formula, space group, case, functional, remark, me* [m₀]
InSc2AlSe6, R3, -, DFT (LDA), -, 0.53
ScInGa2O6, "P-3m1, No. 164", -, DFT-r2SCAN, -, 0.32
Rb3NaLi4S4, P-43m, -, DFT (LDA), -, 0.35
CdSnMgO3, P4mm, at 2 GPa, DFT-r2SCAN, doubtful, 0.40
Ta2NbVO10, Pmm2, -, DFT-PBE, -, 0.81
AlB4P5, Cm, -, GFN1-xTB (tight binding), doubtful, 0.50
aktashite (Cu6Hg3As4S12), -, [0001] axis strained uniaxially by -3%, r2SCAN+D3(BJ), -, 0.14
GaAlN2, "P3m1, No. 156", biaxially strained by +1.2% in the (0001) plane, DFT-PBE, -, 0.22
Mo4SeTe7, Pm, -1.6% biaxial strain in the (001) plane, rev-vdW-DF2, doubtful, 0.46
Ba2ZrPbO6, "Fm-3m, No. 225", biaxially strained by -2% in the (001) plane, DFT-PBEsol, doubtful, 0.36
cubic caesium antimonide, "Fm-3m, No. 225", under 1.5 GPa, DFT-PBE, -, 0.36
CsRbTiCl6, F-43m, -, DFT-r2SCAN, -, 3.37
germanium(IV) selenide, "Fdd2, No. 43", biaxially strained by +1.5% in the (001) plane, DFT-PBE, -, 0.30
InAlN2, "Cm, No. 8", biaxially strained by +0.8% in the (001) plane, DFT-PBE, -, 0.17
natrite (soda ash), -, [001] axis strained uniaxially by +2%, PBE+D3, -, 0.61
Tl2InI3, Cmmm, at 1.5 GPa, LAK, -, 0.27
manganese dichloride, "C2/m, No. 12", -, rev-vdW-DF2, doubtful, 2.26
GaAl4P5, "Imm2, No. 44", [010] axis strained uniaxially by +1%, DFT-r2SCAN, -, 0.34
chalcostibite copper antimony disulphide, -, biaxially strained by +1.6% in the (001) plane, DFT-PBE, -, 0.42
Zn5SSe2Te2, R3m, "+2.4% uniaxial strain along [11-20], other dimensions held", PBE+D3(BJ), doubtful: the gap is so narrow that the bands may be inverted, 0.08
lithium metaaluminate, "P4mm, No. 99", -, rev-vdW-DF2, -, 0.41
NbVO5, "Cm, No. 8", -, DFT-PBE, -, 1.62
wurtzite SiGe, "P6_3mc, No. 186", -, DFT-r2SCAN, -, 0.28
Mg3WO6, "R-3, No. 148", -, DFT-PBEsol, doubtful, 1.75